DFT results

Within r2SCAN, an O atom (bonded to 1 Ga and 3 Zn; 3.86 Å from the defect) at interstitial H (charge -1; as a hydroxyl; nearest metals Zn at 2.5 Å, In at 2.5 Å, Zn at 2.5 Å, Zn at 2.6 Å and In at 2.7 Å) in amorphous In-Ga-Zn oxide (In:Ga:Zn = 2:1:3) (remark: such values missed their lab check; a learned potential made the glass; it may ionize in a larger cell; metals trap two of the electrons, and in HSE06 such forms are almost never as stable as charge +1) is found to have a ¹⁷O quadrupole coupling C_Q (eQV_zz/h) of 1.00 MHz and an EFG asymmetry parameter η of 0.42.

Within HSE06 on r2SCAN geometries, an O atom (bonded to 2 Ga and 1 Zn; 2.88 Å from the defect) at interstitial H (charge -1; as H on metal; nearest metals Zn at 1.7 Å, Zn at 1.7 Å, Ga at 2.5 Å, Ga at 3.1 Å and Ga at 3.3 Å) in amorphous ternary oxide containing gallium and zinc in a mole ratio of 2 to 1 (remark: such values missed their lab check; a learned potential made the glass; usually not the lowest form at this charge; includes a lasting rearrangement of the glass; the sign means little, as η is near 1) is found to have a ¹⁷O quadrupole coupling C_Q (eQV_zz/h) of 6.64 MHz.

Within LAK on r2SCAN geometries, an O atom (bonded to 3 Ga; 3.97 Å from the defect) at interstitial H (charge -1; as H on metal; nearest metals Ga at 1.5 Å, Zn at 2.0 Å, Ga at 3.0 Å, Ga at 3.3 Å and Ga at 3.3 Å) in amorphous Ga-Zn oxide (Ga:Zn = 5:1) (remark: such values missed their lab check; a learned potential made the glass; usually not the lowest form at this charge; includes a lasting rearrangement of the glass) is found to have a ¹⁷O quadrupole coupling C_Q (eQV_zz/h) of 5.15 MHz.

Within r2SCAN, an O atom (bonded to 3 In and 1 Ga; 2.95 Å from the defect) at an O vacancy holding one H (charge +1; as H on metal; the missing O was bonded to 4 In; nearest metals In at 2.2 Å, In at 2.2 Å, In at 2.4 Å, In at 2.6 Å and In at 3.6 Å) in amorphous ternary oxide containing indium and gallium in a mole ratio of 2 to 1 (remark: such values missed their lab check; a learned potential made the glass) is found to have a ¹⁷O quadrupole coupling C_Q (eQV_zz/h) of -1.33 MHz and an EFG asymmetry parameter η of 0.66.

Within r2SCAN, an O atom (bonded to 3 Ga at 1.93 to 1.99 Å) in amorphous In-Ga oxide (In:Ga = 1:5) (defect-free, quenched sample 8) (remark: such values missed their lab check; a learned potential made the glass) is found to have a ¹⁷O quadrupole coupling C_Q (eQV_zz/h) of 4.21 MHz and an EFG asymmetry parameter η of 0.35.

An O atom (bonded to 1 In and 2 Ga; 3.20 Å from the defect) at an O vacancy (charge 0; the missing O was bonded to 3 Ga; nearest metals Ga at 1.5 Å, Ga at 1.6 Å, Ga at 2.6 Å, In at 3.1 Å and Ga at 3.4 Å) in amorphous ternary oxide containing indium and gallium in a mole ratio of 1 to 2 was studied in r2SCAN (remark: such values missed their lab check; a learned potential made the glass), where its ¹⁷O quadrupole coupling C_Q (eQV_zz/h) equals 4.53 MHz and its EFG asymmetry parameter η equals 0.56.

An O atom (bonded to 2 In and 1 Ga; 2.88 Å from the defect) at an O vacancy holding two H (charge 0; as two H on metals; the missing O was bonded to 1 In and 2 Ga; nearest metals Ga at 2.0 Å, In at 2.1 Å, Ga at 2.5 Å, In at 3.0 Å and Ga at 3.4 Å) in amorphous In-Ga-Zn-O (In:Ga:Zn = 2:3:1) was studied in LAK on r2SCAN geometries (remark: such values missed their lab check; a learned potential made the glass), where its ¹⁷O quadrupole coupling C_Q (eQV_zz/h) equals 4.75 MHz.

An O atom (neighbours Zn at 1.93 Å (which has 4 O), Zn at 2.07 Å (3 O), In at 2.16 Å (6 O), In at 2.41 Å (6 O); 3.54 Å from the defect) at an O vacancy (charge 0; the missing O was bonded to 1 In and 2 Zn; nearest metals Zn at 1.7 Å, In at 1.8 Å, Zn at 2.4 Å, In at 3.5 Å and In at 3.5 Å) in amorphous ternary oxide containing indium and zinc in a mole ratio of 2 to 1 was studied in LAK on r2SCAN geometries (remark: such values missed their lab check; a learned potential made the glass; includes a lasting rearrangement of the glass), where its ¹⁷O quadrupole coupling C_Q (eQV_zz/h) equals -1.53 MHz and its EFG asymmetry parameter η equals 0.18.

An O atom (bonded to 2 Ga and 1 Zn; 3.35 Å from the defect) at interstitial H (charge -1; as H on metal; nearest metals Zn at 1.7 Å, Zn at 1.7 Å, Zn at 2.8 Å, Zn at 3.1 Å and Ga at 3.2 Å) in amorphous ternary oxide containing gallium and zinc in a mole ratio of 1 to 1 was studied in r2SCAN (remark: such values missed their lab check; a learned potential made the glass; usually not the lowest form at this charge), where its ¹⁷O quadrupole coupling C_Q (eQV_zz/h) equals 5.09 MHz and its EFG asymmetry parameter η equals 0.67.

An O atom (bonded to 1 In and 3 Zn; 3.38 Å from the defect) at an O vacancy with one H 4.2 Å away (charge -1; as H on metal; the missing O was bonded to 1 In and 2 Ga; the metals nearest to the vacant site are Zn at 1.7 Å, In at 1.8 Å, In at 2.3 Å, In at 2.4 Å and Ga at 3.5 Å) in amorphous In-Ga-Zn-O (In:Ga:Zn = 4:1:1) was studied in LAK on r2SCAN geometries (remark: such values missed their lab check; a learned potential made the glass; metals trap two of the electrons, and in HSE06 such forms are almost never as stable as charge +1), where its ¹⁷O quadrupole coupling C_Q (eQV_zz/h) equals 1.14 MHz.

Within HSE06 on r2SCAN geometries, an O atom (bonded to 2 In and 2 Zn; 2.44 Å from the defect) at an O vacancy holding one H (charge +1; as H on metal; the missing O was bonded to 2 In and 2 Zn; nearest metals Zn at 1.9 Å, In at 2.0 Å, Zn at 2.3 Å, In at 2.4 Å and Zn at 3.3 Å) in amorphous ternary oxide containing indium and zinc in a mole ratio of 1 to 2 (remark: such values missed their lab check; a learned potential made the glass) is found to have a ¹⁷O quadrupole coupling C_Q (eQV_zz/h) of -1.67 MHz.

Within HSE06 on r2SCAN geometries, an O atom (bonded to 2 In and 2 Ga at 1.91 to 2.38 Å) in amorphous In-Ga-Zn-O (In:Ga:Zn = 2:1:2) (quenched sample no. 7, free of defects) (remark: such values missed their lab check; a learned potential made the glass) is found to have a ¹⁷O quadrupole coupling C_Q (eQV_zz/h) of 3.27 MHz.